HSE06+SOC gives rhombohedral Bi2Te3 (R-3m, rhombohedral) a ni at 300 K of 1.3e+18 per cm³, a ni at 600 K of 1.1e+19 per cm³ and a ni at 900 K of 3.1e+19 per cm³.